[r2SCAN+rVV10] CsCePdTe3 in Cmcm: formation energy from the elements = -1.14 eV/atom
[r2SCAN] Hf2ZrC2 in R-3m (remark: metallic, and in good metals electrons carry most of the heat): electronic thermal conductivity at 300 K from the Wiedemann–Franz law (PBEsol+SOC) = 35 W/(m K), Pugh's ratio B/G = 2.32, longitudinal sound velocity = 4.99 km/s, S-wave velocity VS = 2.61 km/s, mean sound velocity vm = 2.92 km/s, Debye temp. = 351 K, lower limit of lattice thermal conductivity = 0.93 W/(m K)
[r2SCAN] LaZn3Ga2 in C2/m: principal EFG component Vzz at the La site = 2.15 ×10²¹ V/m², asymmetry parameter of the electric field gradient at La = 0.22, magnitude of CQ(La) = 10.7 MHz, max. NQR freq. (La) = 2.29 MHz
[r2SCAN+rVV10] C3HO6Tb in Pnma: conduction-band density-of-states effective mass = 6.9 mₑ, Nc at 300 K = 4.5e+20 cm^-3, energy separation to the next conduction band = 0.00 eV, hole effective mass mh* = 2.6 mₑ, density-of-states mass md* for holes = 6.0 mₑ, NV (300 K) = 3.7e+20 cm^-3